First-principles data

| Formula | Symmetry | Case | Functional | Result |
|---|---|---|---|---|
| GaAl5N3As3 | P3m1 | - | LDA | density of states within about 0.4 eV of the Fermi level 0.087 states/eV per atom |
| Ti2WMoS2Se6 | Pmm2 | (010) biaxial strain, ε = -2% | LDA | density of states within about 0.4 eV of the Fermi level 0.587 states/eV per atom |
| Zr2VCr | R-3m | - | LDA | density of states within about 0.4 eV of the Fermi level 1.534 states/eV per atom; spin polarisation near the Fermi level -21.27 %; largest spin moment on one atom 1.597 μB |
| La3YLu2Se3S3 | Cm | - | HSE12s | density of states within about 0.4 eV of the Fermi level 0.351 states/eV per atom; energy of mixing from LaYSeS and LaLuSeS in the R3m structure 0.799 meV/atom |
| Ni3PdSi8 | Pm-3m | - | MS0 | density of states within about 0.4 eV of the Fermi level 0.279 states/eV per atom; energy of mixing from NiSi2 and PdSi2 in the Fm-3m structure 14.91 meV/atom |
| AgInSe2 | C2/m | - | LDA | density of states within about 0.4 eV of the Fermi level 0.360 states/eV per atom |
| Ba3Hf3Sb2P4 | P-1 | - | r2SCAN | density of states within about 0.4 eV of the Fermi level 0.203 states/eV per atom; highest zone-centre vibration of the computed cell 312.8 cm⁻¹; energy of mixing from BaHfP2 and BaHfSb2 in the R-3m structure 36.59 meV/atom |
| HfNb3Si2C6 | P3m1 | at the lattice parameters of HfTi3Si2C6 | r2SCAN | density of states within about 0.4 eV of the Fermi level 0.347 states/eV per atom |
| Hg4SiGe3Te4 | P3m1 | -0.75% biaxial strain in the (0001) plane | r2SCAN+SOC | density of states within about 0.4 eV of the Fermi level 0.242 states/eV per atom; energy relative to the unstrained cell 0.428 meV/atom; mean in-plane stress, positive in tension -0.224 GPa |
| TiTaNbC3 | P-3m1 | - | r2SCAN | density of states within about 0.4 eV of the Fermi level 0.306 states/eV per atom |
| Ti3Ta3C2N4 | P3m1 | - | optPBE-vdW | density of states within about 0.4 eV of the Fermi level 0.393 states/eV per atom |
| In4Ga3N3As4 | R3m | - | HSE06 | density of states within about 0.4 eV of the Fermi level 0.062 states/eV per atom |
| Nb6RuIr | Pm-3 | - | LDA | density of states within about 0.4 eV of the Fermi level 0.725 states/eV per atom; shear modulus (Hill average) 98.41 GPa; Young's modulus (Hill average) 260.0 GPa; highest zone-centre vibration of the computed cell 296.5 cm⁻¹; energy of mixing from Nb3Ir and Nb3Ru in the Pm-3n structure -2.903 meV/atom; Poisson's ratio (Hill average) 0.321 |
| HfWSi | Pnma | - | PBEsol | density of states within about 0.4 eV of the Fermi level 0.402 states/eV per atom |
| bcc V | - | - | r2SCAN+rVV10 | density of states within about 0.4 eV of the Fermi level 1.603 states/eV per atom |
| Ba2Sr2Mg4Si3Ge | I4mm | - | optB88-vdW | density of states within about 0.4 eV of the Fermi level 0.151 states/eV per atom |